Calculated properties

Compound; System; Method; Remark; ⁶⁹Ga principal hyperfine coupling constant (smallest in magnitude) [MHz]; Gallium-69 hyperfine parameter along the principal axis of second-strongest coupling [MHz]; Gallium-69 hyperfine parameter along the principal axis of strongest coupling [MHz]
wurtzite GaN; Mn dopant on a Ga site adjacent to a N-site vacancy (Mn_{Ga}–V_{N}), charge +1, spin 2, about Cs symmetry, nucleus: Ga with 4 N at 1.93 to 1.98 Å, 3.12 Å from the atom with the most spin, mean of 2 alike; hybrid DFT (HSE06); the isotropic part lacks core polarization; 8.24; 8.44; 10.2